First-principles data

Pb$_2$ZrTiO$_6$ (I4mm) (uniaxial [001] strain of +1.5%) was studied in DFT (PBE), where its mean transverse strain ε$_{trans}$ equals -0.335 %.

Within DFT-LDA, Ti2Ag (I4/mmm) (+1.5% uniaxial strain along [110]) is found to have a mean transverse strain ε$_{trans}$ of -0.578 %.

alpha-Si$_3$N$_4$ (uniaxial [0001] strain of +1.6%) was studied in DFT (PBEsol), where its mean transverse strain ε$_{trans}$ equals -0.368 %.

Within DFT (PBE), FeNi$_5$ (P$\bar{3}$m1) (uniaxial [0001] strain of +2.4%) is found to have a mean transverse strain ε$_{trans}$ of -0.490 %.

Zr3Mo2AlN6 (P3m1) (+3% uniaxial strain along [0001]) was studied in DFT (PBEsol), where its mean transverse strain ε$_{trans}$ equals -0.729 %.

Within DFT (PBEsol), BaHg$_2$As$_2$ (I4/mmm) (uniaxial [110] strain of +1.2%) is found to have a mean transverse strain ε$_{trans}$ of -0.381 %.

Ge$_3$Si$_3$N$_8$ (R$\bar{3}$m) (uniaxial [0001] strain of +1.2%) was studied in DFT (PBEsol), where its mean transverse strain ε$_{trans}$ equals -0.134 %.

Mg$_2$Zn$_3$O$_5$ (R3m) (uniaxial [0001] strain of -3%) was studied in DFT (PBE), where its mean transverse strain ε$_{trans}$ equals 0.821 %.

Within DFT (PBEsol), V$_2$CN (P$\bar{3}$m1) (uniaxial [0001] strain of +2%) is found to have a mean transverse strain ε$_{trans}$ of -0.565 %.

Within DFT (PBEsol), Sc3InGaN5 (I4mm) (+1% uniaxial strain along [001]) is found to have a mean transverse strain ε$_{trans}$ of -0.249 %.

Within DFT (PBEsol), MgCdTe$_2$ (I$\bar{4}$2d) (uniaxial [001] strain of +3%) is found to have a mean transverse strain ε$_{trans}$ of -1.204 %.

Within DFT (PBEsol), HfSiC2 (P3m1) (-1% uniaxial strain along [0001]) is found to have a mean transverse strain ε$_{trans}$ of 0.341 %.

Tl-2201 (Tl$_2$Ba$_2$CuO$_6$) (I4/mmm) (uniaxial [001] strain of -1%) was studied in DFT (PBEsol) (remark: doubtful), where its mean transverse strain ε$_{trans}$ equals 0.382 %.

Within DFT (r2SCAN), Hf3Cu4Ge2 (P-62m) (+3.6% uniaxial strain along [11-20]) is found to have a mean transverse strain ε$_{trans}$ of -1.053 %.

GaAl2As3 (P3m1) (+0.8% uniaxial strain along [1-100]) was studied in DFT (PBEsol), where its mean transverse strain ε$_{trans}$ equals -0.197 %.

Within DFT (PBEsol), stishovite (SiO2) (P42/mnm) (+1.5% uniaxial strain along [110]) is found to have a mean transverse strain ε$_{trans}$ of -0.139 %.

In$_2$Ga$_6$Se$_5$S$_3$ (P3m1) (uniaxial [11$\bar{2}$0] strain of +1.6%) was studied in PBE+D3(BJ), where its mean transverse strain ε$_{trans}$ equals -0.387 %.

Ca$_2$Si$_3$C (R32) (uniaxial [1$\bar{1}$00] strain of -2.4%) was studied in DFT (PBE), where its mean transverse strain ε$_{trans}$ equals 0.778 %.

PbSi$_4$C$_5$ (R3m) (uniaxial [0001] strain of +0.5%) was studied in DFT (PBE), where its mean transverse strain ε$_{trans}$ equals -0.064 %.

chalcopyrite CuGaTe$_2$ (uniaxial [001] strain of -1.5%) was studied in DFT (PBE), where its mean transverse strain ε$_{trans}$ equals 0.533 %.

CdMnTe$_2$ (P$\bar{3}$m1) (uniaxial [0001] strain of -3%) was studied in DFT-LDA, where its mean transverse strain ε$_{trans}$ equals 1.226 %.

BiO$_2$ (P4$_2$/mnm) (uniaxial [001] strain of +3.6%) was studied in DFT (r2SCAN), where its mean transverse strain ε$_{trans}$ equals -1.401 %.

Within DFT (PBE), LiVO$_2$ (I4$_1$/amd) (uniaxial [110] strain of +1.2%) is found to have a mean transverse strain ε$_{trans}$ of -0.337 %.

Within DFT (PBE), InGaZnO$_4$ (R3m) (uniaxial [1$\bar{1}$00] strain of +0.75%) is found to have a mean transverse strain ε$_{trans}$ of -0.254 %.

Within DFT (PBE), Ru3IrCo3 (P3m1) (-3% uniaxial strain along [0001]) is found to have a mean transverse strain ε$_{trans}$ of 0.776 %.

wurtzite MgO (uniaxial [1$\bar{1}$00] strain of -1.6%) was studied in DFT (PBEsol), where its mean transverse strain ε$_{trans}$ equals 0.691 %.

LiInO$_2$ (R$\bar{3}$m) (uniaxial [0001] strain of +1.5%) was studied in DFT (PBEsol), where its mean transverse strain ε$_{trans}$ equals -0.183 %.

Within DFT (PBEsol), FeAu7 (I4/mmm) (+1% uniaxial strain along [110]) is found to have a mean transverse strain ε$_{trans}$ of -0.445 %.

Hf$_3$Ti$_2$N$_5$ (R$\bar{3}$m) (uniaxial [0001] strain of +1%) was studied in DFT (PBE), where its mean transverse strain ε$_{trans}$ equals -0.283 %.

hcp Zn (P63/mmc) (-2% uniaxial strain along [0001]) was studied in DFT (PBEsol), where its mean transverse strain ε$_{trans}$ equals 0.346 %.

NaLaMn$_2$O$_6$ (P4/mmm) (uniaxial [110] strain of -1.6%) was studied in DFT (PBEsol) (remark: not the ground state), where its mean transverse strain ε$_{trans}$ equals 0.440 %.

ZrMoCN (P3m1) (+3% uniaxial strain along [0001]) was studied in DFT (r2SCAN), where its mean transverse strain ε$_{trans}$ equals -1.445 %.